Simulation summary

triclinic ScGaGeSiO₇ in P1, No. 1 / optB86b-vdW / average electron effective mass 0.46 m_0
1T-HfS₂ in P3̄m1, No. 164, 2D slab, number of layers: 4 / PBE+D3(BJ) / average electron effective mass 0.44 m_0
orthorhombic Ba₂SrHfTi₂O₉ in Cmmm, No. 65 / PBEsol / average electron effective mass 0.63 m_0
orthorhombic CdAgAsO₄ in Cmcm, No. 63 / r2SCAN / average electron effective mass 0.27 m_0
monoclinic Zn₂Cd₂S₃Se in Cm, No. 8 / GLLB-SC / average electron effective mass 0.17 m_0
2H-MoTe₂ / rev-vdW-DF2 / average electron effective mass 0.50 m_0
orthorhombic SnSi₉Ge₂ in Fmm2, No. 42 / r2SCAN / average electron effective mass 0.20 m_0
orthorhombic Li₈SiGeO₈ in Amm2, No. 38 / PBE / average electron effective mass 0.65 m_0
monoclinic TiSiN₂O in Cm, No. 8 / PBE / average electron effective mass 1.84 m_0
rhombohedral ordered In₀.₅Ga₀.₅S in R3m, No. 160 / PBEsol / average electron effective mass 0.17 m_0
tetragonal ZnInGaTe₄ in I4̄, No. 82 / WC (remark: doubtful) / average electron effective mass 0.09 m_0
orthorhombic ScHO₂ in Cmc2₁, No. 36 / vdW-DF-cx (remark: doubtful) / average electron effective mass 1.71 m_0
TaNb2N5 in Cmc21 / PBEsol / average electron effective mass 0.38 m_0
monoclinic MoSeS in C2/m, No. 12, 2D slab, number of layers: 2 / optB86b-vdW (remark: doubtful) / average electron effective mass 0.74 m_0
rhombohedral ScAlCl₆ in R3̄, No. 148 / PW91 / average electron effective mass 1.49 m_0
rhombohedral ordered Mo₀.₂₅W₀.₇₅S₂ in R3m, No. 160 / PBE+D3(BJ) / average electron effective mass 0.57 m_0